1. 3R-molybdenum disulfide, [1-100]–[0001] shear strain: +4.5%: PBEsol+DMFT maximum PM-phase persistent d-shell moment 0.000 Bohr magnetons, largest instantaneous d-electron local moment 1.719 Bohr magnetons
2. Fe3Pt2 [I4/mmm], on the lattice of Fe3Co2: PBEsol+DMFT maximum PM-phase persistent d-shell moment 1.463 Bohr magnetons, largest instantaneous d-electron local moment 2.168 Bohr magnetons
3. cubic MoFe3 [Pm-3n], with the lattice vectors of CrFe3: PBEsol+DMFT maximum PM-phase persistent d-shell moment 1.234 Bohr magnetons, largest instantaneous d-electron local moment 2.104 Bohr magnetons, QP mass enhancement 3.035
4. PbCuPt2O6 [Cmmm]: PBEsol+DMFT maximum PM-phase persistent d-shell moment 0.840 Bohr magnetons, largest instantaneous d-electron local moment 0.956 Bohr magnetons
5. tetragonal Ni4CoY2Si3 [P-4m2], under 4 GPa pressure: PBEsol+DMFT maximum PM-phase persistent d-shell moment 1.001 Bohr magnetons, largest instantaneous d-electron local moment 1.638 Bohr magnetons, QP mass enhancement 1.978
6. 2H-vanadium ditelluride, with the lattice vectors of TaTe2: PBEsol+DMFT maximum PM-phase persistent d-shell moment 0.867 Bohr magnetons, largest instantaneous d-electron local moment 2.036 Bohr magnetons, QP mass enhancement 1.925
7. rhombohedral Sn2Mn3O2 [R-3m]: PBEsol+DMFT maximum PM-phase persistent d-shell moment 2.155 Bohr magnetons, largest instantaneous d-electron local moment 2.712 Bohr magnetons
8. Mn4Fe2GeSi [P-4m2], -3.6% biaxial strain in the (001) plane: PBEsol+DMFT maximum PM-phase persistent d-shell moment 2.374 Bohr magnetons, largest instantaneous d-electron local moment 2.798 Bohr magnetons
9. Mg3ZnV2O8 [R-3m], +2.4% uniaxial strain along [0001], other dimensions held: PBEsol+DMFT maximum PM-phase persistent d-shell moment 0.971 Bohr magnetons, largest instantaneous d-electron local moment 1.530 Bohr magnetons
10. tetragonal Au4NbMg3 [P4/mmm]: PBEsol+DMFT maximum PM-phase persistent d-shell moment 0.182 Bohr magnetons, largest instantaneous d-electron local moment 1.796 Bohr magnetons, QP mass enhancement 1.085
11. orthorhombic CuCdCa2O4 [Cmmm]: PBEsol+DMFT maximum PM-phase persistent d-shell moment 0.110 Bohr magnetons, largest instantaneous d-electron local moment 0.673 Bohr magnetons, QP mass enhancement 1.226
12. tetragonal LiTi [P4/nmm]: PBEsol+DMFT maximum PM-phase persistent d-shell moment 0.115 Bohr magnetons, largest instantaneous d-electron local moment 1.691 Bohr magnetons, QP mass enhancement 1.133
13. trigonal VNbSSe3 [P3m1]: PBEsol+DMFT maximum PM-phase persistent d-shell moment 0.625 Bohr magnetons, largest instantaneous d-electron local moment 1.952 Bohr magnetons, QP mass enhancement 1.432
14. tetragonal Co3Mo [I4/mmm]: PBEsol+DMFT maximum PM-phase persistent d-shell moment 0.506 Bohr magnetons, largest instantaneous d-electron local moment 1.765 Bohr magnetons, QP mass enhancement 1.675
15. tetragonal Cu2Au2O3 [I4_1/amd], with the lattice vectors of Ag2Cu2O3: PBEsol+DMFT maximum PM-phase persistent d-shell moment 0.849 Bohr magnetons, largest instantaneous d-electron local moment 0.946 Bohr magnetons
16. monoclinic AlGa2Ni6 [C2/m]: PBEsol+DMFT maximum PM-phase persistent d-shell moment 0.107 Bohr magnetons, largest instantaneous d-electron local moment 0.985 Bohr magnetons, QP mass enhancement 1.460